First-principles data

When the (11-20) surface of NaGdSe2 (R-3m) (8.3 Å film) is calculated with MACE-MPA-0 (machine-learned potential), the γ_surf is 0.69 J/m^2.
We ran PBEsol+D3 on the point defect As_S in stannite Ag₂CdSnS₄ (substituted fraction x = 1/16) (remark: doubtful: it includes the strain energy of another functional's geometry) and found that its ΔE_sub is 1.55 eV.
We ran OFR2 on Sr₂ZnAl₃(010) (Cm) (film thickness 9.4 Å) and found that its work function is 3.36 eV.
We ran HSE06 on the point defect In_Sb in AuSb (Pnma) (substituted fraction x = 1/16) and found that its N(E) within ~0.4 eV of E_F is 0.324 states/eV per atom.
When Zr substituting for Ca in CaAg2In2 (Fmmm) (1 in 6) is calculated with r²SCAN, the N(E) within ~0.4 eV of E_F is 0.404 states/eV per atom.
We ran r²SCAN on the point defect P_C in TaC (tantalum(IV) carbide) (I4/mmm) (doped at 1 in 16, biaxially strained by -1.6% in the (001) plane) and found that its N(E) within ~0.4 eV of E_F is 0.278 states/eV per atom.
When the neutral point defect v_Ni (4-fold site) in Y₂Ni₃IrGe₄ (P4̄m2) (30-atom host supercell) is calculated with HSE06, the N(E) within ~0.4 eV of E_F is 0.336 states/eV per atom.
When Sc₃PdGa₂ (P4/mmm) is calculated with PBEsol, the K_0 is 97 GPa.
We ran r2SCAN+D3(BJ) on ZrSn₂O₆ (P3̄1m) and found that its calculated largest energy gap near the Fermi level is 4.003 eV and its calculated gap between the highest occupied and lowest unoccupied levels is 4.003 eV.
When Ni₃Pt₄In (Pmmm) is calculated with PBEsol+DMFT, the calculated energy gap is 0.00 eV.
We ran PBEsol on Y2AgSn (P4/mmm) and found that its K_0 is 72 GPa.
When the (10-10) surface of Ta3Nb3Pt2 (R32) (4.2 Å film) is calculated with r²SCAN, the N(E) within ~0.2 eV of E_F is 0.949 states/eV per atom.
When Rb₄AuBr₂Cl (P2/m) is calculated with MN12-SX, the calculated energy gap is 3.44 eV.
When Ti4Ni2P3 (Amm2) is calculated with optPBE-vdW, the N(E) within ~0.2 eV of E_F is 0.563 states/eV per atom.
When Mo₂CrPtN (P4/mmm) is calculated with PBEsol, the N(E) within ~0.4 eV of E_F is 0.950 states/eV per atom, the spin polarization near E_F is -1.44 % and the largest local spin magnetic moment μ_spin is 0.636 Bohr magnetons.
We ran HSE06+D3(BJ) on Pt₂NiPdS₈ (P1̄) and found that its calculated energy gap is 0.00 eV.
We ran r²SCAN on Hf5TiN5 (C2/m) and found that its N(E) within ~0.4 eV of E_F is 0.383 states/eV per atom.
We ran r²SCAN on In₃Al₃N₅As (Cm) and found that its N(E) within ~0.4 eV of E_F is 0.072 states/eV per atom.
We ran PBEsol+DMFT on the neutral point defect v_Ni in WPt₆Ni (P4/mmm) (32-atom host supercell) and found that its largest paramagnetic-state d-shell local moment at long times is 0.712 Bohr magnetons and its highest instantaneous on-site magnetic moment of the d electrons is 1.042 Bohr magnetons.
We ran r2SCAN+SOC on the (001) surface of AuAgSn2 (P21/m) (21.1 Å film) (remark: doubtful: it includes the strain energy of another functional's geometry) and found that its γ_surf is 0.46 J/m^2.
When the point defect Hf_Ti (site 1 of 3) in Ti₅Ga₂N₃ (R3̄m) (6.67% Hf doping) is calculated with PBEsol, the N(E) within ~0.4 eV of E_F is 0.458 states/eV per atom.
When Co₂Ni₅Ir (I4/mmm) is calculated with r²SCAN (remark: doubtful: the cell and its end members may not have kept one structure), the enthalpy of mixing ΔH_mix from the Pm3̄m end members CoIr₃ and CoNi₃ is -42.09 meV per atom.
When the neutral point defect Ti_Zr in Sr₂ZrTiO₆ (C2/m) (vs. pure elements, 40 atoms/cell) is calculated with r²SCAN, the defect formation enthalpy ΔH_f is 0.85 eV.
When the (010) surface of MgCdS2 (Pna21) (8.1 Å film) is calculated with EV93, the ionization potential (IP) is 6.10 eV.